{"formula": "K₂Si₂O₅ (dipotassium disilicate)", "sg": "I2₁3", "xc": "DFT (r2SCAN)", "formation energy [eV per atom]": -2.65, "measured": "K2Si2O5 (phase not stated): formation enthalpy = -2508.7 kJ/mol, or -2.889 eV/atom (298 K)"}
{"formula": "CdTe (cadmium(II) telluride)", "sg": "P4₂/mnm", "xc": "r2SCAN+rVV10", "formation energy [eV per atom]": -0.46, "measured": "CdTe (zincblende, F-43m): formation enthalpy = -100 kJ/mol, or -0.518 eV/atom"}
{"formula": "NiO(OH) (nickel(III) oxyhydroxide)", "sg": "Pmn2₁", "xc": "r2SCAN+U+rVV10", "formation energy [eV per atom]": -1.02, "measured": "NiO(OH) (phase not stated): formation enthalpy = -391.2 kJ/mol (298 K)"}
{"formula": "CaZnOS (calcium zinc oxysulfide)", "sg": "P6₃mc", "xc": "DFT (r2SCAN)", "formation energy [eV per atom]": -2.10}
{"formula": "CrBe₂C₂", "sg": "P6₃/mmc", "xc": "DFT (r2SCAN)", "formation energy [eV per atom]": -0.06}
{"formula": "MoMnP₂", "sg": "P6₃/mmc", "xc": "DFT (r2SCAN)", "formation energy [eV per atom]": -0.63}
{"formula": "Ti₉V₃Ga₄", "sg": "R32", "xc": "DFT-PBEsol", "formation energy [eV per atom]": -0.29}
{"formula": "BaTiSe₃ (barium titanium selenide)", "sg": "Pnma", "xc": "DFT (r2SCAN)", "formation energy [eV per atom]": -1.73}
{"formula": "PrCoO₃ (praseodymium cobaltate)", "sg": "Pnma", "xc": "r2SCAN+U", "formation energy [eV per atom]": -2.48}
{"formula": "T′-La-438", "xc": "r2SCAN+rVV10", "formation energy [eV per atom]": -2.76}
{"formula": "Ni₂MoO₅", "sg": "I4₁/amd", "xc": "r2SCAN+U", "formation energy [eV per atom]": -1.48}
{"formula": "Li₃CaMg₂N₃", "sg": "P6₃/mmc", "xc": "DFT (r2SCAN)", "formation energy [eV per atom]": -0.72}
{"formula": "Sr₂AuN", "sg": "Cmcm", "xc": "DFT-PBE", "formation energy [eV per atom]": -0.63}
{"formula": "CsLi2Cl3", "sg": "P-4m2", "xc": "r2SCAN+rVV10", "formation energy [eV per atom]": -2.17}
{"formula": "Cs₂BaGe₄", "sg": "R3m", "xc": "DFT (r2SCAN)", "formation energy [eV per atom]": -0.39}
{"formula": "CoGa2", "sg": "P4/mmm", "xc": "DFT (r2SCAN)", "formation energy [eV per atom]": -0.16}
{"formula": "BaRhAsF", "sg": "P4/nmm", "xc": "DFT (r2SCAN)", "formation energy [eV per atom]": -2.16}
{"formula": "HoLuS₃", "sg": "R3", "xc": "DFT (r2SCAN)", "formation energy [eV per atom]": -2.35}
{"formula": "NdTc₂Si₂", "sg": "I4/mmm", "xc": "DFT (r2SCAN)", "formation energy [eV per atom]": -0.63}
{"formula": "Na₂PbHfF₈", "sg": "I4̄", "xc": "DFT (r2SCAN)", "formation energy [eV per atom]": -3.36}
{"formula": "CrMoF₆", "sg": "R3̄", "xc": "DFT (r2SCAN)", "formation energy [eV per atom]": -2.86}
{"formula": "La₂PtGe₆", "sg": "Cmmm", "xc": "DFT (r2SCAN)", "formation energy [eV per atom]": -0.56}
{"formula": "Hf3N2", "sg": "P-3m1", "xc": "r2SCAN+rVV10", "formation energy [eV per atom]": -1.58}
{"formula": "K₃Sc₃Zr₂O₁₀", "sg": "Cm", "xc": "r2SCAN+rVV10", "formation energy [eV per atom]": -3.32}
{"formula": "KVF3", "sg": "P63/mmc", "xc": "DFT (r2SCAN)", "formation energy [eV per atom]": -3.00}
{"formula": "Tl₂PbCdSe₄", "sg": "C2", "xc": "r2SCAN+rVV10", "formation energy [eV per atom]": -0.48}
{"formula": "ScCrCo₆C", "sg": "F4̄3m", "xc": "DFT-PBE", "formation energy [eV per atom]": -0.10}
{"formula": "Sc₂Fe₄Co₇", "sg": "R3̄m", "xc": "DFT-PBE", "formation energy [eV per atom]": -0.11}
{"formula": "PO₂", "sg": "C2", "xc": "DFT-PBE", "formation energy [eV per atom]": -1.77}
{"formula": "cubic barium difluoride", "sg": "Fm3̄m", "xc": "r2SCAN0", "formation energy [eV per atom]": -4.28, "measured": "formation enthalpy = -287 kcal/mol (298 K)"}
{"formula": "RbLi4Br5", "sg": "I-4", "xc": "DFT (r2SCAN)", "formation energy [eV per atom]": -1.75}
{"formula": "Pb₃(AsO₄)₂ (lead orthoarsenate)", "sg": "Cm", "xc": "DFT-PBE", "formation energy [eV per atom]": -1.28, "measured": "Pb3(AsO4)2 (P21/c): formation enthalpy = -1780.2 kJ/mol (298 K)"}